Crystal & Symmetry & Theory & Result & experiment \\
\hline
tetragonal ThOF$_{2}$ & I4$_{1}$/amd & r2SCAN+rVV10 & mass density 8.48 g/cm3; crystal binding energy relative to isolated atoms 7.11 eV/atom & ThOF2 (phase not stated): density 9.1 g/cm³ \\
monoclinic Ag$_{5}$Fe$_{3}$Al$_{2}$S$_{10}$ & Pm & DFT-r2SCAN & net magnetization 0.0 Bohr magnetons per atom & - \\